{"formula": "triclinic Ag6Ga4Al2Se5S7", "sg": "P1", "xc": "r2SCAN meta-GGA", "V/N [Å^3/atom]": 22.7}